Calculated properties

- polar orthorhombic (Pca21) ZrO2 with Sn on 12.5% of the cation sites, stress-free, one quasi-random Zr28Sn4O64 cell, single domain, axis 1 the long one and 3 along the polarization as counted from fluorite: DFT (r2SCAN) (remark: not checked against measurements) elastic stiffness coefficient c44 (Voigt notation) 83 GPa, elastic stiffness coefficient c55 (Voigt notation) 62 GPa, elastic stiffness coefficient c66 (Voigt notation) 109 GPa
- polar o-Hf0.5Zr0.5O2 with 6.25% of the cations replaced by Ba and 3.12% of the O sites left vacant as compensation, film orientation (111), biaxial strain -2%, alloy model: one Hf15Zr15Ba2O62 SQS, domain state: single, tensor axes: 1 = long axis, 3 = P direction from the fluorite reference: r2SCAN+rVV10 (remark: not checked against measurements) elastic stiffness coefficient c44 (Voigt notation) 90 GPa, elastic stiffness coefficient c55 (Voigt notation) 85 GPa, elastic stiffness coefficient c66 (Voigt notation) 108 GPa
- polar orthorhombic Hf0.5Zr0.5O2 (S.G. 29, Pca21), 3.12% O site vacancies, uncompensated, film orientation (001), biaxial strain +2%, alloy model: one Hf16Zr16O62 SQS, domain state: single, tensor axes: 1 = long axis, 3 = P direction from the fluorite reference: DFT (PBEsol) (remark: not checked against measurements) elastic stiffness coefficient c44 (Voigt notation) 82 GPa, elastic stiffness coefficient c55 (Voigt notation) 75 GPa, elastic stiffness coefficient c66 (Voigt notation) 108 GPa
- polar orthorhombic (Pca21) HfO2 with Sr on 3.12% of the cation sites and compensating vacancies on 1.56% of the O sites, (111) film at -1% biaxial strain, one quasi-random Hf31SrO63 cell, single domain, axis 1 the long one and 3 along the polarization as counted from fluorite: DFT-LDA (remark: not checked against measurements) elastic stiffness coefficient c44 (Voigt notation) 94 GPa, elastic stiffness coefficient c55 (Voigt notation) 98 GPa, elastic stiffness coefficient c66 (Voigt notation) 134 GPa
- polar o-Hf0.5Zr0.5O2 with 12.5% of the cations replaced by Y and 3.12% of the O sites left vacant as compensation, film orientation (001), biaxial strain -2%, alloy model: one Hf14Zr14Y4O62 SQS, domain state: single, tensor axes: 1 = long axis, 3 = P direction from the fluorite reference: DFT (r2SCAN) (remark: not checked against measurements) elastic stiffness coefficient c44 (Voigt notation) 75 GPa, elastic stiffness coefficient c55 (Voigt notation) 70 GPa, elastic stiffness coefficient c66 (Voigt notation) 108 GPa
- polar orthorhombic (Pca21) Hf0.5Zr0.5O2 with Sc on 12.5% of the cation sites and compensating vacancies on 3.12% of the O sites, stress-free, one quasi-random Hf14Zr14Sc4O62 cell, single domain, axis 1 the long one and 3 along the polarization as counted from fluorite: DFT (r2SCAN) (remark: not checked against measurements) elastic stiffness coefficient c44 (Voigt notation) 69 GPa, elastic stiffness coefficient c55 (Voigt notation) 55 GPa, elastic stiffness coefficient c66 (Voigt notation) 90 GPa
- polar o-Hf0.5Zr0.5O2 with 18.8% of the cations replaced by Sm and 4.69% of the O sites left vacant as compensation, at zero stress, single quasirandom Hf13Zr13Sm6O61 supercell without domain walls, tensor axes: 1 long axis, 3 along P (P = 0 in fluorite): DFT (r2SCAN) (remark: not checked against measurements; the polar phase is strongly distorted; a more distorted form of the stress-free polar phase is lower) elastic stiffness coefficient c44 (Voigt notation) 62 GPa, elastic stiffness coefficient c55 (Voigt notation) 62 GPa, elastic stiffness coefficient c66 (Voigt notation) 76 GPa
- polar o-Hf0.5Zr0.5O2 with 3.12% of the cations replaced by Ba and 1.56% of the O sites left vacant as compensation, film orientation (111), biaxial strain -3%, alloy model: one Zr16Hf15BaO63 SQS, domain state: single, tensor axes: 1 = long axis, 3 = P direction from the fluorite reference: DFT-LDA (remark: not checked against measurements) elastic stiffness coefficient c44 (Voigt notation) 90 GPa, elastic stiffness coefficient c55 (Voigt notation) 101 GPa, elastic stiffness coefficient c66 (Voigt notation) 131 GPa
- layered Sr-doped Pca2₁ HfO2, Sr on 6.25% of cation sites filling adjacent cation planes ⊥ b in turn, with compensating vacancies on 3.12% of O sites, stress-free Hf30Sr2O62 cell, monodomain, 1 = long axis, 3 = polarization direction with fluorite as the nonpolar reference: r2SCAN+rVV10 (remark: not checked against measurements) elastic stiffness coefficient c44 (Voigt notation) 91 GPa, elastic stiffness coefficient c55 (Voigt notation) 78 GPa, elastic stiffness coefficient c66 (Voigt notation) 113 GPa
- polar o-ZrO2 with 6.25% of the cations replaced by Dy and 1.56% of the O sites left vacant as compensation, at zero stress, single quasirandom Zr30Dy2O63 supercell without domain walls, tensor axes: 1 long axis, 3 along P (P = 0 in fluorite): DFT (PBEsol) (remark: not checked against measurements) elastic stiffness coefficient c44 (Voigt notation) 76 GPa, elastic stiffness coefficient c55 (Voigt notation) 72 GPa, elastic stiffness coefficient c66 (Voigt notation) 106 GPa
- polar orthorhombic (Pca21) Hf0.5Zr0.5O2 with Er on 6.25% of the cation sites and compensating vacancies on 1.56% of the O sites, (111) film at -2% biaxial strain, one quasi-random Hf15Zr15Er2O63 cell, single domain, axis 1 the long one and 3 along the polarization as counted from fluorite: r2SCAN+rVV10 (remark: not checked against measurements) elastic stiffness coefficient c44 (Voigt notation) 88 GPa, elastic stiffness coefficient c55 (Voigt notation) 89 GPa, elastic stiffness coefficient c66 (Voigt notation) 126 GPa
- Hf0.5Zr0.5O2:(Y,Ta) in the polar Pca2₁ phase, on 6.25% and 6.25% of cation sites respectively, film orientation (001), biaxial strain 0%, alloy model: one Hf14Zr14Y2Ta2O64 SQS, domain state: single, tensor axes: 1 = long axis, 3 = P direction from the fluorite reference: r2SCAN+rVV10 (remark: not checked against measurements) elastic stiffness coefficient c44 (Voigt notation) 90 GPa, elastic stiffness coefficient c55 (Voigt notation) 91 GPa, elastic stiffness coefficient c66 (Voigt notation) 130 GPa
- polar orthorhombic (Pca21) ZrO2 with Ba on 3.12% of the cation sites and compensating vacancies on 1.56% of the O sites, stress-free, one quasi-random Zr31BaO63 cell, single domain, axis 1 the long one and 3 along the polarization as counted from fluorite: hybrid DFT (HSE06) (remark: not checked against measurements) elastic stiffness coefficient c44 (Voigt notation) 85 GPa, elastic stiffness coefficient c55 (Voigt notation) 75 GPa, elastic stiffness coefficient c66 (Voigt notation) 108 GPa
- polar o-HfO2 with 3.12% of the cations replaced by Mg and 1.56% of the O sites left vacant as compensation, film orientation (111), biaxial strain +1%, alloy model: one Hf31MgO63 SQS, domain state: single, tensor axes: 1 = long axis, 3 = P direction from the fluorite reference: DFT-LDA (remark: not checked against measurements) elastic stiffness coefficient c44 (Voigt notation) 86 GPa, elastic stiffness coefficient c55 (Voigt notation) 84 GPa, elastic stiffness coefficient c66 (Voigt notation) 124 GPa
- polar o-Hf0.5Zr0.5O2 with 3.12% of the cations replaced by Sr and 1.56% of the O sites left vacant as compensation, film orientation (111), biaxial strain 0%, alloy model: one Zr16Hf15SrO63 SQS, domain state: single, tensor axes: 1 = long axis, 3 = P direction from the fluorite reference: r2SCAN+rVV10 (remark: not checked against measurements) elastic stiffness coefficient c44 (Voigt notation) 89 GPa, elastic stiffness coefficient c55 (Voigt notation) 86 GPa, elastic stiffness coefficient c66 (Voigt notation) 120 GPa
- ZrO2:(Sr,W) in the polar Pca2₁ phase, on 3.12% and 3.12% of cation sites respectively, at zero stress, single quasirandom Zr30SrWO64 supercell without domain walls, tensor axes: 1 long axis, 3 along P (P = 0 in fluorite): hybrid DFT (HSE06) (remark: not checked against measurements) elastic stiffness coefficient c44 (Voigt notation) 84 GPa, elastic stiffness coefficient c55 (Voigt notation) 68 GPa, elastic stiffness coefficient c66 (Voigt notation) 111 GPa